{"compound": "MgZn4Be3Te8", "space_group": "P1, #1", "method": "G0W0 with spin-orbit coupling", "calculated E_g [eV]": 3.15}
{"compound": "Ru2B3", "space_group": "R-3m, #166", "method": "r2SCAN", "calculated E_g [eV]": 0.00}
{"compound": "CaCu2SnGeTe4", "space_group": "Cm, #8", "method": "r²SCAN+rVV10", "calculated E_g [eV]": 0.63}
{"compound": "ClO3F", "space_group": "R3m, #160", "method": "HSE06", "calculated E_g [eV]": 6.76}